Relaxed structures from a DFT study of Si on C's site at the C core of the Lomer edge dislocation in SiC (F-43m)

They can include metastable forms and reference structures, such as a clean host or a free molecule. Learned potentials proposed many of the starting structures, and made any amorphous part.

The defect in the dipole's cell (C279Si281, charge -2), relaxed in r2SCAN:
560
Lattice="15.3561 -15.482 -1.5404 15.3562 15.482 1.5401 0 0 12.3218" pbc="T T T"
Si 15.324 -13.818 0.001
C 16.975 -12.724 0.001
C 13.926 -12.65 0.001
Si 15.755 -9.394 0.001
Si 18.833 -9.442 0.001
Si 12.746 -9.314 0.002
Si 9.73 -9.207 0.002
C 20.434 -8.355 0.001
C 14.283 -8.261 0.001
C 17.318 -8.304 0.001
C 8.186 -8.197 0.001
C 11.272 -8.207 0.001
Si 6.649 -5.162 0
Si 9.727 -5.161 0
Si 12.739 -5.07 0
Si 15.737 -4.988 0.001
Si 18.823 -4.951 0.001
Si 21.964 -4.889 0.001
Si 25.124 -4.897 0
C 8.187 -4.178 0
C 5.178 -4.06 0
C 11.197 -4.059 0
C 14.166 -3.907 0
C 17.216 -3.861 0.001
C 20.339 -3.793 0.001
C 26.762 -3.814 0
C 23.548 -3.703 0.001
Si 7.04 -1.04 0
Si 9.337 -1.039 -0.001
Si 4.183 -0.676 0
Si 12.193 -0.677 0
Si 1.139 -0.584 0
Si 15.229 -0.584 0
Si 25.722 -0.596 0
Si 18.292 -0.521 0.001
Si 28.769 -0.525 0
Si 21.392 -0.375 0.001
C 15.07 -14.905 1.541
Si 14.082 -11.56 1.542
Si 17.13 -11.629 1.542
C 18.763 -10.561 1.542
C 15.671 -10.487 1.542
Si 8.187 -7.182 1.54
Si 11.276 -7.184 1.54
Si 14.294 -7.191 1.541
Si 17.33 -7.189 1.542
Si 20.437 -7.201 1.541
Si 23.542 -7.209 1.541
C 6.639 -6.177 1.54
C 9.734 -6.177 1.54
C 12.78 -6.117 1.54
C 15.792 -6.081 1.542
C 18.87 -6.076 1.542
C 21.989 -6.04 1.541
Si 8.189 -3.174 1.54
Si 5.251 -3.017 1.54
Si 11.127 -3.015 1.54
Si 14.042 -2.82 1.541
Si 17.092 -2.758 1.543
Si 20.245 -2.666 1.544
Si 23.549 -2.552 1.542
C 6.772 -2.05 1.54
C 9.604 -2.05 1.54
C 3.932 -1.759 1.54
C 12.445 -1.759 1.54
C 15.462 -1.671 1.54
C 18.55 -1.613 1.541
C 28.541 -1.621 1.544
C 21.753 -1.472 1.538
Si 6.239 1.436 1.541
Si 10.139 1.434 1.539
Si 3.054 1.599 1.541
Si 13.318 1.599 1.539
Si 16.397 1.665 1.54
Si 19.407 1.766 1.542
Si 27.657 1.76 1.544
C 8.183 2.408 1.54
C 4.782 2.654 1.542
C 11.589 2.655 1.538
C 14.751 2.76 1.539
C 17.795 2.837 1.541
Si 6.623 5.943 1.541
Si 9.749 5.94 1.539
Si 12.896 6.034 1.539
Si 15.976 6.082 1.539
Si 18.985 6.162 1.541
Si 21.996 6.274 1.541
C 8.187 7.107 1.54
C 11.296 7.124 1.539
C 14.414 7.173 1.539
C 17.449 7.218 1.54
C 20.456 7.275 1.54
Si 18.995 10.409 1.54
Si 12.917 10.513 1.54
Si 16 10.488 1.54
C 14.521 11.616 1.54
C 17.568 11.575 1.54
C 12.695 -10.356 1.552
Si 26.864 -2.722 1.569
C 25.371 -1.569 1.591
Si 22.223 2.11 1.562
C 20.672 3.065 1.556
C 26.429 3.09 1.57
C 23.523 3.348 1.563
Si 24.872 2.167 1.704
Si 15.317 -13.819 3.081
C 16.971 -12.724 3.082
C 13.919 -12.65 3.081
Si 15.755 -9.393 3.082
Si 18.833 -9.442 3.082
Si 12.749 -9.306 3.087
Si 9.73 -9.198 3.084
C 20.434 -8.355 3.082
C 14.286 -8.256 3.084
C 17.319 -8.304 3.082
C 8.185 -8.19 3.083
C 11.274 -8.201 3.083
Si 6.648 -5.161 3.08
Si 9.728 -5.16 3.08
Si 12.74 -5.069 3.081
Si 15.738 -4.987 3.082
Si 18.824 -4.952 3.083
Si 21.965 -4.89 3.083
Si 25.121 -4.898 3.084
C 8.187 -4.177 3.08
C 5.177 -4.059 3.08
C 11.198 -4.059 3.08
C 14.167 -3.906 3.081
C 17.218 -3.861 3.082
C 20.34 -3.794 3.083
C 26.766 -3.828 3.1
C 23.543 -3.703 3.083
Si 7.04 -1.039 3.08
Si 9.339 -1.039 3.08
Si 4.179 -0.676 3.081
Si 12.201 -0.677 3.08
Si 1.127 -0.584 3.081
Si 15.25 -0.584 3.08
Si 18.351 -0.519 3.08
Si 28.736 -0.52 3.081
Si 21.545 -0.367 3.081
Si 25.546 -0.376 3.087
C 5.897 0.376 3.081
C 10.479 0.375 3.079
C 2.801 0.515 3.082
C 13.575 0.516 3.078
C 16.66 0.579 3.079
C 19.754 0.678 3.079
C 27.331 0.674 3.082
C 22.726 1.073 3.086
Si 8.185 3.579 3.08
Si 4.911 3.763 3.082
Si 11.463 3.761 3.079
Si 14.599 3.85 3.08
Si 17.644 3.919 3.081
Si 20.59 4.109 3.089
Si 26.5 4.127 3.101
Si 23.53 4.311 3.097
C 6.595 4.781 3.081
C 9.774 4.779 3.079
C 12.965 4.92 3.079
C 16.058 4.994 3.08
C 19.039 5.116 3.086
C 21.997 5.284 3.091
C 25.075 5.277 3.087
Si 11.295 8.273 3.08
Si 14.405 8.282 3.08
Si 17.44 8.284 3.081
Si 20.454 8.296 3.08
C 9.744 9.438 3.081
C 12.868 9.395 3.082
C 15.942 9.397 3.081
C 18.951 9.364 3.08
Si 14.644 12.716 3.082
Si 17.693 12.66 3.08
C 16.272 13.811 3.081
C 24.365 1.064 3.156
C 15.068 -14.905 4.622
Si 14.078 -11.561 4.622
Si 17.127 -11.63 4.622
C 18.762 -10.562 4.622
C 15.668 -10.488 4.622
C 12.683 -10.367 4.621
Si 8.187 -7.177 4.621
Si 11.277 -7.179 4.621
Si 14.297 -7.186 4.622
Si 17.331 -7.189 4.623
Si 20.437 -7.202 4.622
Si 23.542 -7.21 4.621
C 6.638 -6.173 4.621
C 9.735 -6.173 4.621
C 12.782 -6.115 4.621
C 15.794 -6.078 4.622
C 18.871 -6.076 4.623
C 21.989 -6.041 4.622
Si 8.189 -3.174 4.621
Si 5.25 -3.016 4.621
Si 11.128 -3.015 4.621
Si 14.046 -2.819 4.621
Si 17.1 -2.754 4.622
Si 20.256 -2.663 4.622
Si 26.834 -2.678 4.624
Si 23.542 -2.539 4.621
C 6.772 -2.05 4.621
C 9.605 -2.05 4.62
C 3.929 -1.759 4.621
C 12.449 -1.759 4.62
C 15.47 -1.671 4.621
C 18.566 -1.612 4.621
C 28.528 -1.615 4.621
C 21.777 -1.48 4.62
C 25.321 -1.489 4.624
Si 6.238 1.436 4.621
Si 10.143 1.433 4.62
Si 3.051 1.598 4.622
Si 13.325 1.598 4.619
Si 16.412 1.662 4.62
Si 19.431 1.76 4.621
Si 27.651 1.761 4.623
Si 22.251 2.09 4.624
C 8.183 2.408 4.62
C 4.78 2.654 4.622
C 11.594 2.654 4.618
C 14.759 2.758 4.619
C 17.811 2.832 4.619
C 20.697 3.052 4.623
C 26.389 3.053 4.627
C 23.541 3.331 4.627
Si 6.623 5.942 4.621
Si 9.749 5.939 4.62
Si 12.897 6.034 4.62
Si 15.976 6.082 4.62
Si 18.984 6.166 4.623
Si 21.993 6.286 4.626
C 8.187 7.106 4.621
C 11.296 7.123 4.62
C 14.414 7.173 4.62
C 17.448 7.22 4.622
C 20.452 7.282 4.624
Si 18.994 10.411 4.62
Si 12.918 10.509 4.63
Si 15.999 10.488 4.621
C 14.519 11.615 4.623
C 17.567 11.575 4.621
Si 24.83 2.089 4.655
Si 15.317 -13.819 6.162
C 16.971 -12.724 6.162
C 13.919 -12.65 6.162
Si 15.755 -9.393 6.162
Si 18.833 -9.443 6.162
Si 12.749 -9.306 6.156
Si 9.73 -9.198 6.158
C 20.434 -8.356 6.162
C 14.285 -8.257 6.159
C 17.319 -8.304 6.162
C 8.185 -8.19 6.16
C 11.274 -8.202 6.16
Si 6.648 -5.16 6.162
Si 9.728 -5.159 6.162
Si 12.741 -5.068 6.162
Si 15.74 -4.986 6.162
Si 18.827 -4.95 6.162
Si 21.966 -4.888 6.162
Si 25.117 -4.892 6.161
C 8.187 -4.177 6.162
C 5.177 -4.059 6.162
C 11.199 -4.058 6.162
C 14.169 -3.905 6.162
C 17.221 -3.859 6.162
C 20.343 -3.792 6.162
C 26.75 -3.802 6.16
C 23.544 -3.698 6.161
Si 7.04 -1.039 6.161
Si 9.34 -1.038 6.16
Si 4.178 -0.676 6.161
Si 12.203 -0.677 6.161
Si 1.125 -0.583 6.161
Si 15.254 -0.584 6.161
Si 18.357 -0.519 6.162
Si 28.732 -0.519 6.161
Si 21.55 -0.371 6.162
Si 25.535 -0.373 6.161
C 5.897 0.375 6.162
C 10.48 0.375 6.16
C 2.799 0.515 6.162
C 13.578 0.515 6.159
C 16.665 0.577 6.16
C 19.759 0.676 6.16
C 27.33 0.675 6.162
C 22.724 1.069 6.162
C 24.363 1.066 6.162
Si 8.186 3.579 6.16
Si 4.91 3.762 6.162
Si 11.464 3.76 6.159
Si 14.603 3.848 6.159
Si 17.651 3.915 6.16
Si 20.603 4.101 6.161
Si 26.483 4.109 6.162
Si 23.539 4.299 6.162
C 6.595 4.78 6.161
C 9.775 4.778 6.159
C 12.967 4.918 6.158
C 16.063 4.991 6.159
C 19.048 5.11 6.161
C 22.006 5.278 6.161
C 25.075 5.277 6.162
Si 11.293 8.272 6.162
Si 14.405 8.28 6.162
Si 17.438 8.287 6.161
Si 20.452 8.302 6.161
C 9.742 9.436 6.163
C 12.868 9.392 6.166
C 15.94 9.398 6.161
C 18.948 9.368 6.161
Si 14.634 12.721 6.161
Si 17.689 12.661 6.161
C 16.266 13.811 6.161
C 15.07 -14.905 7.702
Si 14.082 -11.56 7.701
Si 17.129 -11.63 7.702
C 18.763 -10.561 7.703
C 15.671 -10.487 7.702
C 12.695 -10.356 7.691
Si 8.187 -7.182 7.702
Si 11.276 -7.184 7.702
Si 14.294 -7.191 7.702
Si 17.331 -7.189 7.702
Si 20.437 -7.202 7.702
Si 23.542 -7.21 7.7
C 6.639 -6.177 7.702
C 9.735 -6.176 7.702
C 12.78 -6.117 7.702
C 15.792 -6.081 7.702
C 18.87 -6.076 7.702
C 21.989 -6.041 7.701
Si 8.189 -3.174 7.702
Si 5.25 -3.016 7.702
Si 11.128 -3.015 7.702
Si 14.046 -2.818 7.702
Si 17.1 -2.754 7.703
Si 20.256 -2.663 7.703
Si 26.834 -2.678 7.697
Si 23.542 -2.539 7.702
C 6.772 -2.05 7.701
C 9.605 -2.05 7.701
C 3.929 -1.759 7.702
C 12.449 -1.759 7.701
C 15.47 -1.671 7.701
C 18.566 -1.612 7.702
C 28.528 -1.615 7.701
C 21.777 -1.48 7.703
C 25.321 -1.489 7.698
Si 6.237 1.436 7.701
Si 10.143 1.433 7.7
Si 3.051 1.598 7.702
Si 13.325 1.598 7.699
Si 16.412 1.662 7.701
Si 19.431 1.76 7.701
Si 27.651 1.761 7.701
Si 22.251 2.09 7.7
Si 24.83 2.089 7.668
C 8.183 2.407 7.7
C 4.78 2.654 7.702
C 11.594 2.654 7.698
C 14.759 2.758 7.699
C 17.811 2.832 7.7
C 20.697 3.051 7.699
C 26.389 3.054 7.696
C 23.541 3.331 7.696
Si 6.622 5.942 7.701
Si 9.749 5.938 7.7
Si 12.897 6.033 7.699
Si 15.978 6.08 7.699
Si 18.984 6.166 7.699
Si 21.993 6.286 7.697
C 8.186 7.105 7.701
C 11.296 7.121 7.7
C 14.416 7.169 7.699
C 17.448 7.219 7.699
C 20.452 7.282 7.699
Si 18.993 10.411 7.702
Si 12.909 10.521 7.7
Si 15.996 10.49 7.701
C 14.514 11.619 7.701
C 17.564 11.576 7.702
Si 15.324 -13.818 9.241
C 13.926 -12.65 9.242
C 16.975 -12.724 9.242
Si 15.755 -9.394 9.243
Si 18.833 -9.442 9.243
Si 12.746 -9.314 9.241
Si 9.73 -9.207 9.241
C 20.434 -8.355 9.242
C 14.283 -8.261 9.242
C 17.318 -8.304 9.242
C 8.186 -8.197 9.242
C 11.272 -8.207 9.242
Si 6.649 -5.162 9.242
Si 9.728 -5.161 9.242
Si 12.739 -5.07 9.242
Si 15.737 -4.988 9.242
Si 18.824 -4.952 9.242
Si 21.965 -4.89 9.241
Si 25.121 -4.898 9.237
C 8.188 -4.178 9.242
C 5.178 -4.06 9.242
C 11.198 -4.059 9.241
C 14.167 -3.907 9.242
C 17.217 -3.862 9.241
C 20.34 -3.794 9.241
C 26.767 -3.828 9.221
C 23.543 -3.703 9.239
Si 7.04 -1.039 9.241
Si 9.339 -1.038 9.241
Si 4.179 -0.676 9.242
Si 12.201 -0.676 9.241
Si 1.127 -0.584 9.242
Si 15.25 -0.584 9.242
Si 18.351 -0.519 9.243
Si 28.736 -0.521 9.241
Si 21.545 -0.367 9.242
Si 25.546 -0.377 9.236
C 5.897 0.376 9.242
C 10.479 0.376 9.24
C 2.8 0.515 9.243
C 13.575 0.516 9.24
C 16.66 0.579 9.241
C 19.754 0.678 9.243
C 27.331 0.674 9.242
C 22.726 1.073 9.237
C 24.365 1.064 9.167
Si 8.185 3.579 9.241
Si 4.911 3.763 9.242
Si 11.463 3.761 9.239
Si 14.599 3.849 9.239
Si 17.644 3.918 9.239
Si 20.591 4.109 9.234
Si 26.5 4.127 9.222
Si 23.53 4.311 9.227
C 6.595 4.781 9.242
C 9.774 4.779 9.24
C 12.965 4.919 9.239
C 16.059 4.993 9.239
C 19.04 5.115 9.236
C 21.998 5.283 9.232
C 25.075 5.277 9.236
Si 11.294 8.272 9.238
Si 14.405 8.28 9.237
Si 17.44 8.284 9.24
Si 20.454 8.296 9.242
C 9.742 9.436 9.239
C 12.868 9.391 9.234
C 15.942 9.397 9.24
C 18.95 9.364 9.242
Si 14.635 12.72 9.241
Si 17.689 12.661 9.241
C 16.266 13.811 9.242
Si 24.872 2.167 10.618
C 25.371 -1.57 10.732
C 15.087 -14.906 10.782
Si 14.081 -11.562 10.783
Si 17.13 -11.629 10.783
C 18.763 -10.561 10.783
C 15.67 -10.487 10.783
C 12.685 -10.369 10.782
Si 8.187 -7.185 10.782
Si 11.275 -7.186 10.782
Si 14.293 -7.192 10.782
Si 17.33 -7.189 10.783
Si 20.437 -7.201 10.783
Si 23.542 -7.209 10.781
C 6.639 -6.178 10.782
C 9.734 -6.178 10.782
C 12.779 -6.118 10.782
C 15.791 -6.081 10.782
C 18.87 -6.076 10.783
C 21.989 -6.04 10.782
Si 8.189 -3.174 10.781
Si 5.251 -3.017 10.781
Si 11.127 -3.015 10.781
Si 14.041 -2.82 10.782
Si 17.091 -2.758 10.781
Si 20.246 -2.666 10.78
Si 26.864 -2.722 10.752
Si 23.549 -2.552 10.781
C 6.772 -2.05 10.781
C 9.604 -2.05 10.781
C 3.932 -1.759 10.782
C 12.445 -1.759 10.781
C 15.462 -1.671 10.782
C 18.55 -1.613 10.782
C 28.541 -1.622 10.778
C 21.753 -1.472 10.786
Si 6.239 1.436 10.782
Si 10.139 1.434 10.78
Si 3.054 1.599 10.782
Si 13.318 1.599 10.78
Si 16.398 1.665 10.78
Si 19.407 1.766 10.78
Si 27.657 1.76 10.779
Si 22.224 2.109 10.762
C 8.183 2.407 10.781
C 4.782 2.654 10.783
C 11.59 2.655 10.779
C 14.751 2.76 10.779
C 17.795 2.836 10.779
C 20.672 3.064 10.768
C 26.429 3.089 10.753
C 23.524 3.349 10.76
Si 6.622 5.942 10.782
Si 9.749 5.939 10.78
Si 12.896 6.034 10.779
Si 15.976 6.081 10.78
Si 18.985 6.162 10.781
Si 21.996 6.274 10.781
C 8.186 7.106 10.781
C 11.296 7.124 10.78
C 14.414 7.173 10.779
C 17.449 7.218 10.781
C 20.456 7.275 10.782
Si 18.995 10.409 10.782
Si 12.918 10.509 10.771
Si 15.999 10.488 10.78
C 14.519 11.615 10.779
C 17.567 11.575 10.781
C 5.9 0.376 12.322
C 10.474 0.376 12.32
C 2.807 0.515 12.323
C 13.563 0.517 12.32
C 16.627 0.581 12.321
C 19.661 0.676 12.321
C 27.372 0.666 12.323
Si 24.235 0.93 12.322
C 22.416 1.113 12.323
Si 8.185 3.579 12.321
Si 4.911 3.763 12.323
Si 11.462 3.762 12.32
Si 14.597 3.85 12.32
Si 17.643 3.919 12.321
Si 20.595 4.1 12.322
Si 26.485 4.106 12.322
Si 23.542 4.286 12.323
C 6.595 4.781 12.322
C 9.774 4.78 12.32
C 12.964 4.92 12.32
C 16.057 4.994 12.32
C 19.042 5.111 12.322
C 22.008 5.267 12.322
C 25.075 5.267 12.322
Si 11.295 8.273 12.32
Si 14.405 8.282 12.32
Si 17.44 8.284 12.321
Si 20.455 8.294 12.322
C 9.744 9.438 12.32
C 12.868 9.395 12.318
C 15.943 9.397 12.321
C 18.951 9.363 12.322
Si 14.644 12.716 12.319
Si 17.694 12.659 12.321
C 16.273 13.81 12.322
